First-principles data

| Formula | Symmetry | System | Theory | Energy relative to the unstrained structure [meV/atom] | Average in-plane stress (tensile positive) [GPa] |
|---|---|---|---|---|---|
| ordered Mg0.25Zn0.75O | P3m1 | +1% biaxial strain in the (0001) plane, other dimensions held | rigid-ion Morse (force field) | 2.360 | 3.156 |